First-principles data

PbGe5Se6 (P-62m) by optPBE-vdW (remark: doubtful: it includes the strain energy of another functional's geometry) -> PbSe–GeSe mixing energy (P63/mmc endmembers as reference) 11.54 meV per atom